DFT results

P on S's site in MgCdZn2S4 (I-4) was studied in the study of a defect (r2SCAN+rVV10, along one configuration coordinate), where its width of the acceptor-related luminescence band at room temperature equals 0.38 eV and its total Huang-Rhys (HR) factor of the defect centre equals 13.1.